{"formula": "barium bismuth vanadium oxide Ba2BiVO6", "sg": "No. 123", "xc": "LDA", "remark": "doubtful: it includes the strain energy of another functional's geometry", "formation energy [eV/atom]": -2.5}
{"formula": "Rh-Co compound RhCo3", "sg": "No. 11", "xc": "LDA", "formation energy [eV/atom]": 0.1}
{"formula": "gallium germanide Ga4Ge3", "sg": "No. 12", "xc": "GGA-PBE", "formation energy [eV/atom]": 0.1}
{"formula": "Li2SrTaNbS7", "sg": "No. 65", "xc": "revPBE", "remark": "doubtful: it includes the strain energy of another functional's geometry", "formation energy [eV/atom]": -1.0}
{"formula": "lead hafnium ruthenium oxide Pb2HfRuO6", "sg": "No. 123", "xc": "r²SCAN", "remark": "doubtful: it includes the strain energy of another functional's geometry", "formation energy [eV/atom]": -1.9}
{"formula": "tantalum tungsten titanium oxide Ta2WTiO8", "sg": "No. 6", "xc": "LDA", "remark": "doubtful: it includes the strain energy of another functional's geometry", "formation energy [eV/atom]": -2.9}
{"formula": "ScInSi2O7", "sg": "No. 5", "xc": "GGA-PBEsol", "formation energy [eV/atom]": -2.8}
{"formula": "bismuth indium gallium oxide BiInGa2O6", "sg": "No. 146", "xc": "MACE-MPA-0+D3(BJ) (machine-learned potential)", "formation energy [eV/atom]": -1.8}